DFT results

- Cs2Na2NiPdSe4 in Pmm2: r2SCAN mean atomic volume 29 Å^3/atom
- intermetallic Co<sub>3</sub>Pt<sub>2</sub>Cu in C2/m, -1.5% isotropic strain within the (001) plane: PBEsol mean atomic volume 12 Å^3/atom